Simulation summary

BaIn$_{3}$Bi (I4mm, No. 107), (100) slab, 4.9 Å film / HSE06 hybrid DFT (remark: doubtful: the cells may differ in a second way, such as a distortion that only some of them made, so their differences needn't come from the stated change) / average DOS within approximately ±0.2 eV of the Fermi level 0.313 states/eV per atom
InAl$_{4}$As$_{2}$Sb$_{3}$ (Cm, No. 8) / HSE06 hybrid DFT / median photon energy of the optical transitions 4.343 eV
TiSTe (R$\bar{3}$m, No. 166) / HSE06+D3(BJ) / calculated band gap E$_{g}$ 0.00 eV
Ti4AuC2As (P-6m2), Cu substituting for Au, 1 in 4 / HSE06 hybrid DFT / average DOS within approximately ±0.4 eV of the Fermi level 0.494 states/eV per atom
BaCaMgAu$_{2}$ (I$\bar{4}$m2, No. 119), Ag replacing Mg, 1 in 5 / r²SCAN+SOC / average DOS within approximately ±0.4 eV of the Fermi level 0.554 states/eV per atom
MnFePd$_{2}$Ni$_{4}$ (Pm, No. 6) / DFT-LDA / average DOS within approximately ±0.4 eV of the Fermi level 0.993 states/eV per atom / degree of spin polarisation around E$_{F}$ -14.82 % / max. atomic spin moment m$_{s}$ 3.463 μ_B
Rh$_{5}$Zn$_{4}$Si (P4/mmm, No. 123), (110) slab, 6.2 Å film / DFT (PBEsol) / average DOS within approximately ±0.2 eV of the Fermi level 0.843 states/eV per atom
Ca$_{2}$AlGeP (P$\bar{1}$, No. 2), Si replacing Al, 1 in 6 / HSE06 hybrid DFT / calculated E$_{LUMO}$ − E$_{HOMO}$ 0.000 eV
TaW$_{2}$Mo (F$\bar{4}$3m, No. 216), (110) slab, 11.2 Å film / HLE17 / average DOS within approximately ±0.2 eV of the Fermi level 0.716 states/eV per atom
La3Pt3P2 (Cmcm), (010) surface, 11.0 Å film / r²SCAN+SOC / average DOS within approximately ±0.2 eV of the Fermi level 0.473 states/eV per atom
Mn$_{4}$FeNi$_{3}$Ge$_{4}$ (Imm2, No. 44) / HSE06 hybrid DFT (remark: doubtful: it includes the strain energy of another functional's geometry) / ΔH$_{mix}$ relative to MnFeGe (P63/mmc) and MnNiGe (P63/mmc) -9.284 meV per atom
PdNiAuIn$_{2}$ (P3m1, No. 156) / r²SCAN+rVV10 / average DOS within approximately ±0.4 eV of the Fermi level 0.438 states/eV per atom
Zr$_{4}$NbAu$_{3}$ (P4/mmm, No. 123), Sc replacing Nb, 1 in 4 / r2SCAN meta-GGA / substitutional energy 0.32 eV
La$_{2}$Pt$_{3}$PdSn$_{2}$ (P3m1, No. 156), (11$\bar{2}$0) slab, 6.9 Å film / r2SCAN meta-GGA / work function 3.58 eV
Mg$_{2}$PdSn$_{2}$ (I4$_{1}$/amd, No. 141), (001) slab, 4.9 Å film / r²SCAN+D3(BJ)-ATM (remark: doubtful) / average DOS within approximately ±0.2 eV of the Fermi level 0.511 states/eV per atom
LaIrGe$_{2}$Si (I4mm, No. 107), neutral Ir on the La site, 25-atom cell / r2SCAN meta-GGA / average DOS within approximately ±0.4 eV of the Fermi level 0.310 states/eV per atom
Sr3V2O8 (R-3m), Cu substituting for V, 1 in 4 / DFT (PBEsol) (remark: doubtful: the moment doesn't fit the electron count, so bands are partly filled on this k-mesh) / total spin moment per cell 1.875 μ_B / max. atomic spin moment m$_{s}$ 0.600 μ_B
Ta$_{2}$NbCN$_{2}$ (Cm, No. 8), Hf replacing Ta (site 2 of 4), 1 in 12 / r2SCAN meta-GGA (remark: doubtful) / substitutional energy 0.23 eV
Ba$_{2}$HfSe$_{4}$ (P2$_{1}$/m, No. 11) / DFT-LDA (remark: doubtful: it includes the strain energy of another functional's geometry) / E$_{f}$ -1.68 eV/atom
Ir$_{2}$BiO$_{6}$ (P$\bar{3}$1m, No. 162), (11$\bar{2}$0) slab, 10.6 Å film / HISS (remark: not the ground state; doubtful: it includes the strain energy of another functional's geometry) / surface energy γ 0.94 J m-2
SrAgZnSi$_{2}$ (I$\bar{4}$m2, No. 119) / r2SCAN meta-GGA / average DOS within approximately ±0.2 eV of the Fermi level 0.219 states/eV per atom
MgCd$_{3}$Se$_{4}$ (P$\bar{4}$3m, No. 215), Bi replacing Se, 1 in 16 / SevenNet-0 (machine-learned potential) / substitutional energy 1.81 eV
InClBr2 (C2) / r²SCAN+D3(BJ) / a-axis lattice constant 6.591 Å / length of lattice vector b 11.60 Å / lattice constant c 6.574 Å
LiMgFeO$_{3}$ (C2, No. 5), neutral Fe vacancy, 36-atom cell, from the pure elements / r²SCAN+rVV10 / formation energy 4.27 eV
auricupride (AuCu$_{3}$), Ga replacing Au, 1 in 8 / HSE03 / average DOS within approximately ±0.4 eV of the Fermi level 0.247 states/eV per atom
RuCoNi$_{2}$ (P$\bar{6}$m2, No. 187) / DFT (PBEsol) / a-axis lattice constant 2.547 Å / lattice constant c 8.074 Å / mass per unit volume 10.16 g cm⁻³ / average nearest-neighbor distance 2.474 Å / shortest interatomic distance 2.451 Å
Mg5PdAg4 (P4/mmm), (110) surface, 9.2 Å film / DFT (PBEsol) / calculated band gap E$_{g}$ 0.00 eV
SbSeCl (C2/m, No. 12), two-dimensional (2D) nanosheet, 2 layers / r²SCAN+D3(BJ)-ATM / m$_{h}$* (harmonic average over directions) 0.657 mₑ
TaCo$_{6}$Al$_{5}$ (Cmmm, No. 65), (010) slab, 18.3 Å film / HSE06 hybrid DFT / magnetic moment 0.38 Bohr magnetons per atom
AgBC$_{4}$N$_{4}$ (P$\bar{4}$3m, No. 215), Pt replacing B, 1 in 4 / HSE06 hybrid DFT (remark: doubtful: it includes the strain energy of another functional's geometry) / substitutional energy 3.57 eV
TaNb3C2 (Pmn21), (100) surface, 7.7 Å film / HSE06 hybrid DFT / work function 3.20 eV
karrooite (MgTi$_{2}$O$_{5}$) (Cmcm, No. 63), Na replacing Mg, 1 in 6 / r2SCAN meta-GGA / a-axis lattice constant 3.724 Å / length of lattice vector b 9.811 Å / lattice constant c 10.06 Å / ⟨d⟩ from the doped site to its 6 NNs 2.216 Å / per-atom volume change ΔV/V$_{0}$ 1.183 %